| Compound | Symmetry | Case | Method | Remark | Result |
|---|---|---|---|---|---|
| ordered Sc0.75In0.25N | Cmmm | point defect C_N (next to 1 In and 5 Sc), with 12.5% carbon | vdW-DF-cx | - | calculated largest energy gap near the Fermi level 0.314 eV; calculated E_gap (HOMO-LUMO) 0.000 eV |
| WMoS4 | Cm | sheet, 1 layer | HSE06@PBE | - | ionization energy 6.04 eV |
| SnGe2Si3N8 | Pm | neutral Si vacancy (site 1 of 3), 28-atom cell | DFT-PBE | - | calculated E_gap (HOMO-LUMO) 0.139 eV |
| trirutile Ta2VO6 | - | point defect Rh_V, substitution level 1/4 | DFT-PBEsol | not the ground state; doubtful: the moment doesn't fit the electron count, so bands are partly filled on this k-mesh | total magnetization of the cell 9.331 μ_B; highest spin magnetic moment among all atomic sites 2.132 μ_B |
| ordered CrBr0.5Cl2.5 | - | 2D sheet | DFT-PBEsol | doubtful | electron affinity χ 4.62 eV |
| Ge2 Hf1 Si2 Ti1 | F222 | (110) surface, film 8.6 angstroms in thickness | DFT-PBE | doubtful: it includes the strain energy of another functional's geometry | surface energy 1.86 J m-2 |
| Hg2 S5 Se1 Te4 Zn8 | R3m | - | Stillinger-Weber (force field) | - | Voigt–Reuss–Hill shear modulus 28.79 GPa; aggregate Young's modulus Y (VRH) 78.02 GPa; c11 150.4 GPa; c12 78.55 GPa; c13 62.86 GPa; c33 112.3 GPa |
| AlSb (aluminum antimonide) | - | neutral point defect Vac_Sb, supercell of 32 atoms, under antimony-rich conditions | DFT-PBEsol | doubtful: it includes the strain energy of another functional's geometry | E_f 3.91 eV |